At the PBEsol+SOC level, MnCu2TeO6 in R3 shows a net magnetic moment μ of 0.30 μB per atom.